Simulation summary

We ran HSE06@PBE on the (010) facet of LiCaN (lithium calcium nitride) (Pnma) (3.6 Å film) and found that its electron affinity (EA) is 2.06 eV. We ran r2SCAN+rVV10 on an isolated sheet of BiSbTe$_3$ (R3m) (3 layers) (remark: doubtful) and found that its electron affinity (EA) is 4.27 eV. When a (110)-oriented L10 FeNi surface (P4/mmm) (8.7 Å film) is calculated with DFT (PBEsol) (remark: doubtful), the near-E$_F$ spin polarization is -52.63 %. We ran DFT (r2SCAN) on Cd substituting for In (site 4 of 4) in a sheet of In4Se3S (25% Cd) (remark: doubtful) and found that its workfunction is 6.05 eV. When SnSb$_2$Se$_2$Te$_2$ (R3m) is calculated with PET-OMat-S+D3(BJ) (machine-learned potential), the K$_0$ is 37 GPa. When ordered In$_{0.5}$Ga$_{0.5}$S$_{0.5}$Se$_{0.5}$ (R3m) is calculated with PBE+D3(BJ), the theoretical widest gap in the density of states around E$_F$ is 0.579 eV and the theoretical gap between the highest occupied and lowest unoccupied levels is 0.579 eV. We ran DFT (PBE) on the (001) surface of YInN2 (I41/amd) (9.4 Å film) and found that its workfunction is 3.87 eV. We ran rev-vdW-DF2 on a Nb-for-Ti substitution in TiSnS$_4$ (titanium tin sulfide) (P2/m) (1 in 4) (remark: doubtful: the average over energy may be far from the value at the Fermi level itself, and can even change the other way) and found that its electronic density of states near the Fermi level (within about 0.4 eV) is 0.242 states/eV per atom. We ran HSE06@PBE on GeSi$_2$N$_4$ (P2$_1$/m) and found that its theoretical widest gap in the density of states around E$_F$ is 5.266 eV and its theoretical gap between the highest occupied and lowest unoccupied levels is 5.266 eV. When a (110)-oriented zinc blende Sn$_{0.5}$Ge$_{0.5}$ surface (6.5 Å film, hydrogen-capped) is calculated with DFT (r2SCAN), the ionisation energy is 4.76 eV. When ordered Ta$_{0.5}$Nb$_{0.5}$W$_6$ (Cmmm) is calculated with SCAN (remark: doubtful: it includes the strain energy of another functional's geometry), the ΔE$_f$ is -0.01 eV atom⁻¹. We ran DFT (PBE) on a sheet of Ga6Te2Se3S and found that its ionisation energy is 5.64 eV. When the neutral Pb vacancy (site 1 of 2) in PbSnO$_2$ (lead tin oxide) (Pmm2) (24-atom cell, from the pure elements) is calculated with rVV10, the defect formation energy is 2.86 eV. When BiSbSeTe2 (R3m) is calculated with PET-OMat-S+D3(BJ) (machine-learned potential), the K$_0$ is 44 GPa. We ran DFT (PBEsol) on In5P3Sb2 (Cm) and found that its atomic volume is 28.8 Å³ per atom. We ran DFT (LDA) on a (11$\bar{2}$0)-oriented ordered CdSe$_{0.5}$Te$_{0.5}$ surface (P3m1) (8.9 Å film) (remark: doubtful: it includes the strain energy of another functional's geometry) and found that its surface energy σ is 0.31 J m-2. When CoB (cobalt boride) (Pnma) is calculated with DFT (LDA), the ΔE$_f$ is -0.51 eV atom⁻¹. When RuNiGe$_2$ (ruthenium nickel germanide) (Pmn2$_1$) is calculated with SevenNet-l3i5 (machine-learned potential), the ΔE$_f$ is -0.32 eV atom⁻¹. We ran DFT (PBE) on a (001)-oriented K2NiF4-type SnBa$_2$O$_4$ surface (13.3 Å film) and found that its surface energy σ is 0.59 J m-2. We ran PBE+D3(BJ) on BiSbS$_3$ (Cm) and found that its lattice constant a is 14.26 angstrom, its cell length b is 3.851 angstrom, its length of lattice vector c is 8.864 angstrom, its theoretical density is 5.843 g/cc, its average nearest-neighbor distance is 2.570 angstrom and its lattice angle β of the conventional cell is 94.14 degrees. When Zr$_4$PtPd$_3$Ge$_4$ (zirconium platinum palladium germanide) (Pm) is calculated with PET-OMat-S (machine-learned potential), the ΔE$_f$ is -0.93 eV atom⁻¹. We ran PBE0@PBE on wurtzite MgTe (P6$_3$mc) and found that its theoretical minimum vertical band gap is 3.931 eV. In the lab, MgTe (P63mc) shows a band gap of 3.49 eV (β, wurtzite, direct). We ran DFT (PBEsol) on Sn$_2$TiSiO$_8$ (P3m1) and found that its effective mass of electrons is 0.72 m0. When the (100) facet of PtGe$_2$ (platinum germanide) (Pnnm) (8.6 Å film) is calculated with PET-OMAD-S (machine-learned potential), the surface energy σ is 1.60 J m-2.